| compound | symmetry | system | theory | remark | substitution energy [eV] |
|---|---|---|---|---|---|
| AgRhMg5 | P4/mmm, No. 123 | ruthenium substituting for rhodium, 1 in 4 | hybrid DFT (HSE06) | - | 1.59 |
| ordered GaTe0.25S0.75 | P3m1, No. 156 | arsenic substituting for tellurium, 1 in 4 | rVV10 | doubtful | 0.21 |
| alpha-V2Cu3O8 | - | chromium substituting for copper (4-fold site), 1 in 6 | DFT (PBEsol) | doubtful | -2.15 |
| Ag3Pd | P63/mmc, No. 194 | zinc substituting for silver, 1 in 18 | DFT (PBEsol) | - | -0.62 |
| rock-salt ZrN | - | lutetium substituting for zirconium, 1 in 27 | r2SCAN+D3(BJ)-ATM | - | -0.27 |
| C14 Laves phase Mg2Ba | - | calcium substituting for barium, 1 in 12 | PET-OMat-S (machine-learned potential) | - | 0.03 |
| Al9Ni2Ba | P6/mmm, No. 191 | iron substituting for aluminum (2-fold site), 1 in 18 | DFT (PBEsol) | - | 0.68 |
| Sb3AsS6 | P21/m, No. 11 | bromine substituting for sulfur (site 3 of 6), 1 in 24 | MS-PBEl | doubtful: it includes the strain energy of another functional's geometry | -0.76 |
| Al5Ga5CdO16 | Cm, No. 8 | tin substituting for gallium (site 3 of 4), 1 in 5 | DFT (PBEsol) | - | 2.58 |
| L10 VIr | P4/mmm | Cd substituting for Ir, 1 in 16 | DFT (r2SCAN) | - | 1.71 |
| HfGa2-type Al2Ti | - | antimony substituting for aluminum (next to 8 Al and 4 Ti), 1 in 16 | DFT (PBEsol) | - | 1.06 |
| AgHg2TlS4 | I-42m | Al substituting for Hg, 1 in 8 | DFT (PBEsol) | - | -1.79 |
| post-perovskite MgGeO3 | Cmcm | Pt substituting for Ge, 1 in 6 | DFT (PBEsol) | - | 3.35 |
| Mo5Ta4 | I4/mmm, No. 139 | niobium substituting for tantalum, 1 in 12 | OFR2 | doubtful: it includes the strain energy of another functional's geometry | 0.06 |
| Mg2Pd3Sn2 | R3m | Ag substituting for Pd (site 2 of 3), 1 in 12 | DFT (PBEsol) | - | 1.29 |
| Ag2CO3 | P21/m | Sn substituting for Ag, 1 in 12 | MS-B86bl | doubtful: it includes the strain energy of another functional's geometry | -0.71 |
| Al7In6 | R-3m, No. 166 | mercury substituting for indium (16-fold site), 1 in 24 | DFT (r2SCAN) | doubtful: the reference from which the result counts may be unsound | 0.16 |
| V2Ru3 | I4/mmm | Ti substituting for V, 1 in 10 | PET-OMat-S (machine-learned potential) | - | -0.68 |
| HfSc3C2Sb2 | P3m1, No. 156 | zirconium substituting for scandium (site 2 of 3), 1 in 12 | DFT (r2SCAN) | - | -0.04 |
| AlGa3N3P | R3m, No. 160 | carbon substituting for nitrogen, 1 in 12 | DFT (PBEsol) | doubtful | 3.02 |
| Ir5TiMg2B2 | P4/mbm, No. 127 | platinum substituting for iridium (4-fold site), 1 in 20 | hybrid DFT (HSE06) | doubtful | 0.15 |
| 3C-GaP | - | bismuth substituting for phosphorus, 1 in 16 | SevenNet-0 (machine-learned potential) | - | 1.23 |
| AgAuMg2 | P4/mmm, No. 123 | copper substituting for magnesium, 1 in 16 | hybrid DFT (HSE06) | - | 0.80 |
| TiYNO2 | I212121, No. 24 | carbon substituting for nitrogen, 1 in 8 | PET-OMat-S (machine-learned potential) | - | 3.77 |